| Formula | Symmetry | System | Method | Result |
|---|---|---|---|---|
| ruthenium iridium oxide Ru<sub>3</sub>IrO<sub>8</sub> | Cmmm, no. 65 | -2% biaxial strain in the (010) plane | PBE | V/N 10 Å3/atom |
| hexagonal barium titanium oxide | - | +2% uniaxial strain along [1-100], other dimensions held | rigid-ion Morse (force field) | lowest zone-center optical phonon frequency (negative if imaginary) 64.87 1/cm |